MACE-MPA-0 (machine-learned potential) gives tetragonal Ba2TiSnO6 [P4/mmm] (+1% uniaxial strain along [001]) a total energy per atom referenced to zero strain of 0.845 meV atom⁻¹ and an applied uniaxial stress (σ > 0 for tension) of 1.935 GPa.